DFT results

compound  symmetry  system  theory  calculated electronic band gap [eV]  observed
Ba2ZrHfO6  P4/mmm  -  GW (G₀W₀@PBEsol)  4.91  -
MgYAu2Cd2  P-3m1  -  MS-PBEl  0.00  -
NaLi2Tl2Br5  Cm  -  GGA-PBEsol  2.96  -
pyrophyllite dehydroxylate (Al2Si4O11)  -  +0.75% [010] uniaxial strain  HSE06+D3(BJ)  6.17  -
Sr2Ca2SbBiO  I4mm  -2% uniaxial strain along [001]  DD-r2SCANH  1.71  -
Pt4Rh6LiAu  I4/mmm  -  r²SCAN  0.00  -
cinnabar (mercury(II) sulfide)  -  biaxially strained by -4.5% in the (10-10) plane  mTASK  2.09  unstrained HgS (P3121): band gap 2.0 eV (red form)
Mg3SSe2  Immm  -  DD-RSH-CAM  3.16  -
Ca2PtO4  Cmmm  -  rSCAN  1.70  -
Rb2KTeH  P4/mmm  -  HSE12s  3.15  -
Sr3GeO5  P-43m  -  HSE  3.86  -
Sc4La3BiO12  P1  +2% biaxial strain parallel to (001), zero out-of-plane strain  CAM-B3LYP  7.67  -
Ga3BN2P2  P-4m2  -  r2SCANh  1.07  -
RbHSe  P-1  -  DD-RSH-CAM  5.25  -
Sr2Ca4P3At3  C2/m  -  TASK  2.83  -
LaLu3O6  Pmn21  +2% biaxial strain parallel to (100), zero out-of-plane strain  HSE  3.94  -